Computed values

Within r2SCAN with semicore states, an O atom (bonded to 3 In and 1 Zn at 1.96 to 2.30 Å) in amorphous InGaZnO4 of low density (5.53 g/cm³) (defect-free, quenched sample 1) (remark: such values missed their lab check; a learned potential made the glass) is found to have a ¹⁷O quadrupole coupling constant (C_Q) of 3.18 MHz.